Computed values

| Compound | Symmetry | System | Method | Result |
|---|---|---|---|---|
| A-site-ordered perovskite TbCu₃Fe₄O₁₂ | - | 600 K | r²SCAN+U | phonon thermal conductivity κ<sub>ph</sub> in grains of size 100 nm 2.1 W/(m K); specific-heat-weighted anharmonic phonon linewidth in percent of frequency 5.6 |
| Sc3Ga5O12 | Ia-3d | at 300 K | r2SCAN | phonon thermal conductivity κ<sub>ph</sub> in grains of size 100 nm 2.3 W/(m K); volumetric heat capacity at constant volume 2.92 MJ/(m³ K); specific-heat-weighted anharmonic phonon linewidth in percent of frequency 4.6; 3rd-order/2nd-order force ratio in percent for thermal displacements with classical statistics 15 |
| Mg2(PO4)(OH) | Pnma | at 300 K | r2SCAN | phonon thermal conductivity κ<sub>ph</sub> in grains of size 100 nm 4.6 W/(m K); specific-heat-weighted anharmonic phonon linewidth in percent of frequency 1.6 |
| scheelite-type potassium pertechnetate | - | temperature: 300 K | r2SCAN | phonon thermal conductivity κ<sub>ph</sub> in grains of size 100 nm 0.95 W/(m K); lattice contribution to the thermal diffusivity 0.55 mm²/s; specific-heat-weighted anharmonic phonon linewidth in percent of frequency 3.5 |